Computed values

PET-OMAD-S (machine-learned potential) gives GeSn2Se2Te [P3m1] (remark: without LO-TO splitting) a maximum zone-center phonon frequency (no LO-TO splitting) of 159 1/cm.
DFT-PBEsol predicts that InTiZnGa [Pmmm] has a Hill-averaged Poisson ratio of 0.244, a longitudinal sound velocity vl (polycrystalline) of 5.042 km/s, a vt (polycrystal) of 2.934 km/s and a Debye temperature from elastic constants of 381.5 K.
DFT-PBEsol predicts that AgPt2Cu [Pmmm] has a bulk modulus of 205 GPa.
DFT-PBEsol gives Hf2Cu [P4/mmm] a ΔHf of -0.08 eV atom⁻¹.
r²SCAN+D3(BJ)-ATM predicts that In6WO12 [R-3] (+3% biaxial strain in the (0001) plane) has a total energy per atom referenced to zero strain of 17.50 meV per atom and an avg. in-plane stress (+ = tension) of 7.220 GPa.
DFT (r2SCAN) predicts that Pb7Si [R3m] has a ΔHf of 0.26 eV atom⁻¹.
DFT-PBEsol predicts that Sc2O3 [Pbcn] has a static dielectric constant κ of 25.4. In the lab, Sc2O3 (Ia-3) shows a static permittivity of 14.5.
DFT (LDA) gives PoTeSe4 [P2/m] (+3.6% shear strain between [100] and [010]) (remark: without LO-TO splitting) a maximum zone-center phonon frequency (no LO-TO splitting) of 210 1/cm.
HSE06+BSE predicts that ordered CuGa0.5Al0.5O2 [P-3m1] (under 4 GPa) has a binding energy of the first direct exciton of 0.524 eV, a first bright exciton energy EX of 3.580 eV and a n_BSE(589 nm) of 2.480.
optB86b-vdW predicts that Cs2MgPbSe4 [I-42m] has a volume per atom of 33.0 Å3/atom.
PET-OMat-S (machine-learned potential) gives ZrRuAu2 [P4/mmm] a volume per atom of 17.2 Å3/atom.
HISS predicts that ordered Hf0.75Zr1.25Al [Cm] has a volume per atom of 20.9 Å3/atom.
DFT (r2SCAN) gives Ba2CaB2Se5S [P1] (remark: doubtful) an average electron effective mass of 0.92 m₀.
hybrid DFT (HSE06) predicts that half-Heusler ScRhTe (+0.75% biaxial strain parallel to (001)) has a crystal density of 7.422 g/cm3, a mean nearest-neighbour (NN) spacing of 2.715 Å, a shortest Rh nearest-neighbour distance of 2.715 Å, a d_max from Rh to its first coordination shell of 2.715 Å and an out-of-plane strain ε⊥ for the (001) orientation of -0.684 %.
hybrid DFT (HSE06) predicts that Fe2BC [Amm2] has a volume per atom of 8.8 Å3/atom.
OFR2 gives HfNb3 [P4/mmm] a volume per atom of 18.5 Å3/atom.
DFT (LDA) predicts that YLuGe2O7 [C2] has a directionally averaged long-wavelength refractive index of 1.883.
DFT-PBEsol gives Ag3Si [P63/mmc] a ΔHf of 0.12 eV atom⁻¹.
DFT-PBEsol predicts that Mg2InN [P63/mmc] (remark: without LO-TO splitting) has a maximum zone-center phonon frequency (no LO-TO splitting) of 489 1/cm.
DFT (r2SCAN) predicts that La2Rh6BC [Fm-3m] (on the lattice of Sm2Rh6BC) has an average DOS within approximately ±0.2 eV of the Fermi level of 0.478 states/eV per atom.
DFT (r2SCAN) predicts that ordered Mg0.2Cd0.8S [R3m] has a hole effective mass (harmonic mean over directions) of 0.458 m₀.
DFT (LDA) predicts that Pt2CoAl3 [P4/mmm] has a calculated band gap of 0.00 eV.
DFT-PBEsol gives AgIr2CuAl4 [P4mm] a lowest Γ-point phonon frequency excluding acoustic modes (imaginary reported as negative) of 56.71 1/cm, a basal-plane ρe-ph at 300 K of 16.93 micro-ohm cm, a ρph(300 K) along c of 11.31 micro-ohm cm, a λ of 0.301 and a mean free path le of conduction electrons at 300 K of 14.84 nm.
Hartree-Fock gives Cd2Be3S3Se2 [R3m] (remark: without LO-TO splitting) a maximum zone-center phonon frequency (no LO-TO splitting) of 654 1/cm.